Simulation summary

1. alpha-trisilicon tetranitride, Ag_i defect: DFT-r2SCAN (remark: the spin is unsure; a lower state may be missing; this charge state isn't settled) μ_Ag in the PAW sphere at defect charge state q = 0 0.31 μ_B, μ_Ag in the PAW sphere at defect charge state q = -4 0.11 μ_B